Calculated properties

| compound | case | method | remark | result |
|---|---|---|---|---|
| amorphous InGaZnO4 (cooled at 270 K/ps) | mean spectrum of 8 random O atoms, defect-free, quenched sample 6, 1 eV broadening, energy scale calibrated to ZnO's measured peak | r2SCAN with a full core hole | not checked against measurements; a learned potential made the glass | maximum cross section σ$_{max}$ of the sole O K-edge absorption peak 1.05 Mb |
| amorphous gallium zinc oxide with an atomic Ga:Zn ratio of 1:1 | O atom (neighbours Ga at 1.78 Å (which has 4 O), Ga at 1.78 Å (4 O)), defect-free, melt-quenched sample 1, broadened by 1 eV, energy scale aligned to the experimental peak of ZnO | r2SCAN with half a core hole | not checked against measurements; a learned potential made the glass | X-ray absorption cross-section σ at O K-edge peak 1 of 2 0.94 Mb; oxygen K-edge photoabsorption cross section at peak 2 of 2 1.04 Mb |